Computed values

ZrNbS3Te (space group P3m1) by r²SCAN+rVV10 -> density of states within about 0.2 eV of the Fermi energy 0.542 states/eV per atom
Au3PdTi2 (space group #99), at the lattice parameters of Zr2PdAu3 by DFT (PBEsol) (remark: without LO-TO splitting) -> highest optical phonon frequency at Γ 218 cm⁻¹
GaSF (space group #160), pressurized to 6 GPa by rVV10 (remark: without LO-TO splitting) -> highest optical phonon frequency at Γ 601 cm⁻¹
VZrHf2N2 (space group #6) by DFT (r2SCAN) -> bulk resistivity at room temperature 45.3 uOhm cm
Na2Cs2OAt2 (space group #139) by PBE0 -> elastic tensor component C33 14.54 GPa, elastic tensor component C44 1.78 GPa, ν_H 0.322
Al2Ga3P2Sb3 (space group #160), +2.25% [11-20]/[1-100] shear strain by r²SCAN+rVV10 -> energy relative to the unstrained structure 1.737 meV/atom, shear stress component 0.987 GPa
TiAg2BaF8 (space group #10) by DFT (r2SCAN) (remark: doubtful) -> CBM effective mass 4.64 m_e
ScLi2RbAs2 (space group #164) by SG4 -> bulk elastic modulus 35 GPa